Simulation summary

Calculations on the (100) SrPdSb surface (I4₁md) (4.5 Å thick) with r²SCAN yield a mean nearest-neighbour (NN) spacing of 2.766 angstrom, a film thickness measured between the outermost atomic centers of 3.068 angstrom and a shortest interatomic contact of 2.589 angstrom. With r2SCAN+rVV10, we obtain for Rh_Fe in K₃NaFe₂O₈ (P3̄m1) (sublattice concentration 1/6) a net magnetic moment of the simulation cell (spin only) of 11 μ_B and a largest single-site spin moment (m_max) of 1.339 μ_B. With HSE, we obtain for Cs₂RbMg₁₂As₉ (Cmmm) a formation energy per atom of -0.78 eV atom⁻¹. Calculations on the (100) SnSe₃ surface (P2₁/m) (16.8 Å thick) with GGA-PBEsol yield a CBM depth below vacuum of 4.45 eV. With HSE, we obtain for the (100) Au₃InSb₂ surface (I4/mmm) (4.0 Å thick) (remark: doubtful: it includes the strain energy of another functional's geometry) a surface formation energy of 0.38 J m-2. Calculations on the (101̄0) NiAs-type NbS surface (16.9 Å thick) with HSE yield a mean density of states in a window of roughly ±0.2 eV centred on EF of 0.464 states/eV per atom. With r²SCAN, we obtain for the (11-20) surface of Co2Cu5 (R-3m) (3.7 Å film) (remark: doubtful) a mean density of states in a window of roughly ±0.2 eV centred on EF of 0.395 states/eV per atom and a spin polarization ratio near the Fermi energy of -39.04 %. With r2SCAN+rVV10, we obtain for the (010) Mg₂AgInSe₄ surface (Cm) (4.3 Å thick) an ionization potential (IP) of 6.00 eV. Calculations on the (112̄0) YSc₂S₃ surface (P3̄m1) (3.7 Å thick) with GGA-PBEsol yield a mean density of states in a window of roughly ±0.2 eV centred on EF of 1.084 states/eV per atom. Calculations on a neutral Ag-on-In antisite in ZrAg2In (P4mm) (32-atom cell, from the pure elements) with r2SCAN+SOC (remark: doubtful: it includes the strain energy of another functional's geometry) yield a ΔEf of 0.53 eV. Calculations on the (100) RhPt₅ surface (Cmmm) (5.8 Å thick) with r²SCAN yield a surface formation energy of 2.14 J m-2. With HSE12, we obtain for ordered Mg₀.₂₅Zn₀.₇₅Pd (P4/mmm) a C33 of 163.3 GPa, a C44 of 79.77 GPa and a Poisson's ratio (Voigt–Reuss–Hill average) of 0.308. With mBEEF, we obtain for a sheet of HgBr2 (P-3m1) (1 layer) a computed min. direct gap of 2.564 eV. In the lab, bulk HgBr2 (Cmc21) shows a band gap of 3.5 eV (end member of Hg(BrxI1-x)2). With LDA (VWN), we obtain for Li₂V₂Os₂SnPb (P4̄m2) (remark: doubtful: it includes the strain energy of another functional's geometry) a formation energy referenced to the F4̄3m phases of LiVOsSn and LiVOsPb of 0.056 meV atom⁻¹. Calculations on N_S in a sheet of NiSeS (12.5% N-doped) with HSE (remark: doubtful: the run may have ended in a false, metastable or unconverged electronic or spin state) yield a work function Φ of 5.13 eV. With r²SCAN, we obtain for La₂Al₂Ge (Cmcm) a mean density of states in a window of roughly ±0.4 eV centred on EF of 0.599 states/eV per atom. With TASK, we obtain for a free-standing 2D crystal of TaSnSe₄ (C2/m) (1 layer thick) a mean density of states in a window of roughly ±0.2 eV centred on EF of 0.397 states/eV per atom. With HSE, we obtain for the (11-20) surface of Cd2Hg2STe3 (R3m) (4.5 Å film) an ionization potential (IP) of 5.79 eV. Calculations on Bi_Mg in bridgmanite (MgSiO₃) (Pnma) (sublattice concentration 1/8) with HSE yield an a of 4.977 angstrom, a unit-cell edge length b of 6.970 angstrom, a unit-cell edge length c of 4.887 angstrom, an avg. dopant–NN distance (8 neighbors) of 2.450 angstrom and a per-atom volume change ΔV/V0 of 4.855 %. With r²SCAN, we obtain for O_N (next to 6 W) in V₂W₃C₂N₃ (P3m1) (sublattice concentration 1/12) a mean density of states in a window of roughly ±0.4 eV centred on EF of 0.297 states/eV per atom. With r²SCAN, we obtain for the (100) ZrAu₂Al₂ surface (P4/nmm) (8.1 Å thick) a mean density of states in a window of roughly ±0.2 eV centred on EF of 0.547 states/eV per atom. Calculations on Au₂CuAgS₈ (P2) with PET-OMat-S (machine-learned potential) yield an incompressibility of 36 GPa. Calculations on neutral Ge_Sn in SnGe₆ (P1̄) (28-atom supercell, Ge-rich conditions) with LDA yield a ΔEf of 0.09 eV. Calculations on Ga_Pt in PtTe₂ (P3̄m1) (sublattice concentration 1/9) with GGA-PBEsol yield a mean density of states in a window of roughly ±0.4 eV centred on EF of 0.391 states/eV per atom. Calculations on the (010) SrLaGa₂ surface (P2₁/m) (10.8 Å thick) with GGA-PBEsol yield a work function Φ of 3.02 eV. Calculations on the (010) ScSbTe₃ surface (Pnma) (4.2 Å thick) with BEEF-vdW (remark: doubtful: it includes the strain energy of another functional's geometry) yield a surface formation energy of 0.27 J m-2. Calculations on K2PbSnGeSe4 (Cm) with r²SCAN yield a computed VBM–CBM gap of 1.04 eV. With r²SCAN, we obtain for the (010) Ba₄Sr₂Ca₃ surface (C2/m) (7.0 Å thick) a work function Φ of 2.48 eV. Calculations on the (010) Ge₃Se₂Te surface (P2₁/m) (8.1 Å thick) with HISS yield a computed VBM–CBM gap of 1.03 eV. With HSE, we obtain for the (101) MgLa₂N₂ surface (I4/mmm) (10.8 Å thick) (remark: doubtful: it includes the strain energy of another functional's geometry) a surface formation energy of 1.08 J m-2. With GGA-PBEsol, we obtain for neutral Ni_Sb in CoNi₂InSb (P6̄m2) (periodic cell with 30 atoms) a mean density of states in a window of roughly ±0.4 eV centred on EF of 0.938 states/eV per atom, a spin polarization ratio near the Fermi energy of -18.11 %, a net magnetic moment of the simulation cell (spin only) of 4.261 μ_B and a largest single-site spin moment (m_max) of 0.855 μ_B. Calculations on the (001) Ag₂ZnF₅ surface (Cmcm) (15.9 Å thick) with r²SCAN yield a mean nearest-neighbour (NN) spacing of 2.061 angstrom, a film thickness measured between the outermost atomic centers of 13.85 angstrom and a shortest interatomic contact of 1.911 angstrom.